First-principles data

crystal & symmetry & case & theory & remark & result \\
\hline
monoclinic ordered Sn$_{0.375}$Ge$_{0.625}$ & No. 8 & (001) plane strained biaxially by +1% & DFT-HSE06 & - & D(E) averaged from about 0.2 eV below to about 0.2 eV above E$_{F}$ 0.026 states/eV per atom; energy difference ΔE with respect to the unstrained lattice 1.964 meV atom⁻¹; half-trace of the in-plane stress tensor (compression negative) 1.140 GPa \\
tetragonal ordered CuIn$_{0.5}$Ga$_{0.5}$Se$_{2}$ & No. 82 & uniaxially strained by -1% along [110] & SevenNet-0 (machine-learned potential) & - & cell volume per atom 24 Å3/atom \\
tetragonal CuIn$_{2}$AsSe$_{2}$ & No. 119 & - & DFT-PBEsol & - & formation energy from the elements -0.3 eV/atom \\
cubic Sr$_{3}$YO & No. 221 & - & DFT-HSE06 & - & incompressibility 30 GPa \\
monoclinic ScAlO$_{3}$ & No. 11 & - & RPA@r²SCAN & - & formation energy from the elements -3.6 eV/atom \\
tetragonal TiCu$_{2}$Al$_{3}$ & No. 123 & - & DFT-PBEsol & - & single-crystal elastic constant C33 159.9 GPa; single-crystal elastic constant C44 101.3 GPa; intraband plasma frequency ω$_{p}$ (isotropic average) 4.693 eV; intraband plasma frequency ω$_{p}$ (E ∥ ab) 4.650 eV; c-axis Drude plasma frequency 4.777 eV; orientation-averaged ρλ product 12.32 10⁻¹⁶ Ω m² \\
monoclinic MgAu$_{2}$F$_{8}$ & No. 12 & - & SevenNet-l3i5+D3(BJ) (machine-learned potential) & doubtful: the cell is unstable against strain in DFT & modulus of rigidity (Hill average) 9.94 GPa; modulus of elasticity (Hill average) 27.00 GPa; ν (Hill average) 0.359 \\
tetragonal Au$_{4}$Zn$_{2}$Al & No. 139 & - & HISS+SOC & - & theoretical E$_{gap}$ 0.0 eV \\
monoclinic ordered In$_{0.5}$Ga$_{0.5}$P$_{0.5}$Sb$_{0.5}$ & No. 6 & - & DFT-HSE06 & - & cell volume per atom 27 Å3/atom \\
HfPtPdCu & I-4m2 & - & DFT-r2SCAN & - & formation energy from the elements -0.8 eV/atom \\
rhombohedral ordered In$_{0.5}$Ga$_{0.5}$P$_{0.25}$As$_{0.75}$ & No. 160 & - & DFT-r2SCAN & - & formation energy from the elements -0.4 eV/atom \\
Ag2 Be1 Br1 I3 & Cm, #8 & - & DFT-HSE06 & - & theoretical direct band gap 3.647 eV \\
monoclinic Cu$_{2}$MgIn$_{2}$Se$_{5}$ & No. 8 & - & MACE-MPA-0+D3(BJ) (machine-learned potential) & - & cell volume per atom 25 Å3/atom \\
tetragonal CdNbIr$_{2}$ & No. 123 & - & BEEF-vdW & - & theoretical E$_{gap}$ 0.0 eV \\
trigonal Ru$_{2}$NiAl$_{3}$ & No. 164 & (0001) plane strained biaxially by +3% & DFT-HSE06 & - & softest optical mode frequency at q = 0 (negative if unstable) 180.4 cm^-1 \\
tetragonal ordered Ga$_{0.5}$Al$_{0.5}$P$_{0.5}$Sb$_{0.5}$ & No. 115 & 4.5 GPa & PET-MAD-S 1.6+D3(BJ) (machine-learned potential) & - & isotropic average of the lattice thermal conductivity tensor at 300 K 22.39 W/m-K; lattice thermal conductivity κ$_{⊥}$ (normal to c) at 300 K 25.25 W/m-K; lattice thermal conductivity κ$_{L}$ along c at 300 K 16.68 W/m-K; isotropic average of the lattice thermal conductivity tensor at 300 K in the absence of isotopic disorder 22.92 W/m-K \\